Simulation summary

With PBEsol, we obtain for monoclinic InAlSi2O7 (C2, no. 5) a transverse elastic wave velocity in the polycrystal of 3.973 km/s and a θD from elastic constants of 601.5 K. With r²SCAN, we obtain for monoclinic Al3GaPAs3 (Pm, no. 6) a transverse elastic wave velocity in the polycrystal of 3.537 km/s and a θD from elastic constants of 415.8 K. With r²SCAN, we obtain for Ga4PAs2Sb (I-4) a transverse elastic wave velocity in the polycrystal of 2.969 km/s and a θD from elastic constants of 342.1 K. Calculations on triclinic AlSnNaF6 (P1, no. 1) with PBEsol yield a transverse elastic wave velocity in the polycrystal of 1.814 km/s and a θD from elastic constants of 246.8 K. Calculations on tetragonal NaEu4Ba (P4/mmm, no. 123) with r²SCAN yield a transverse elastic wave velocity in the polycrystal of 1.231 km/s and a θD from elastic constants of 113.6 K. With PBEsol, we obtain for monoclinic LaAcNa2Se4 (P2/m, no. 10) a transverse elastic wave velocity in the polycrystal of 1.949 km/s and a θD from elastic constants of 210.6 K. Calculations on SrLaPd4As4 (Cmmm) with PET-OMAD-S (machine-learned potential) yield a transverse elastic wave velocity in the polycrystal of 2.112 km/s and a θD from elastic constants of 263.2 K. Calculations on orthorhombic Sb2GeO5 (Cmc2_1, no. 36) with PBEsol yield a transverse elastic wave velocity in the polycrystal of 2.370 km/s and a θD from elastic constants of 325.4 K. With PBEsol, we obtain for trigonal CrMgTeO6 (P312, no. 149) a transverse elastic wave velocity in the polycrystal of 3.544 km/s and a θD from elastic constants of 531.7 K. Calculations on BaSrAl4S4Se4 (C222) with PET-OMat-S+D3(BJ) (machine-learned potential) yield a transverse elastic wave velocity in the polycrystal of 2.419 km/s and a θD from elastic constants of 270.9 K. With PBEsol, we obtain for Ir2Si (Fm-3m) a transverse elastic wave velocity in the polycrystal of 2.168 km/s and a θD from elastic constants of 298.1 K. Calculations on orthorhombic PbSnSi2O8 (Cmm2, no. 35) with HSE06 yield a transverse elastic wave velocity in the polycrystal of 4.195 km/s and a θD from elastic constants of 642.4 K.